Within a mean-field microkinetic model on r2SCAN+rVV10//rev-vdW-DF2 (worse than guessing on published processes), deposition of iridium on Ir(100) by thermal ALD cycles of Ir(CF3COCHCOCF3)(CO)2/N2H4 (doses: 10 Pa for 2 s then 100 Pa for 10 s, with 5 s purges, hfac: hexafluoroacetylacetonate) (remark: this model missed its lab check; the model has no sink for the precursor's carbon, so any that stays limits growth; self-limited growth) is found to have a net areal density of Ir atoms added per cycle at 400 °C of 1.2 atoms/nm².